We ran revPBE on tetragonal hafnia and found that its energy relative to the P21/c structure is 60.86 meV/atom.